DFT results

Task: estimate the HSE06 result for interstitial H in amorphous In-Si oxide (In:Si = 14:1) (remark: a learned potential made the glass; not checked against measurements; the RPA puts such levels lower in energy; some of its traps are shallow in r2SCAN, and may ionise in a larger cell).
Answer: σ[ε(+1/-1)], site-to-site 0.24 eV and standard deviation of the (+1/-1) charge transition level over sites, after any downhill hop in each charge state 0.23 eV

Task: estimate the HSE06 at r²SCAN's lattice result for a substitutional nitrogen impurity at the selenium site neighboring a selenium monovacancy in ZnSe (q = +1, point group Cs) (remark: the structure may be metastable in r2SCAN).
Answer: average distance between the defect N and its 4 neighbouring Zn atoms in a supercell of 64 lattice sites sampled at a single k-point 1.957 Å